Calculated properties

r²SCAN+rVV10 gives the band of the Hf-O stretch of OH bonded to Hf (one mode per cell) at the reacting site after the step (O)2Hf(NEtMe)2* + H2O → (O)2Hf(NEtMe)(OH)* + HNEtMe (earlier: Hf(NEtMe)4 binds at O-H and loses NEtMe as HNEtMe, then the grafted group loses NEtMe as HNEtMe to another O-H) on amorphous SiO2 with 4.1 OH per nm² (1.5 nm² cell) (remark: not checked against measurements; one small patch, and a learned potential made the glass; the product may have lower forms; less sure, as it couples to atoms that were held) an infrared intensity (per cell, field normal to the surface) of 88 km/mol.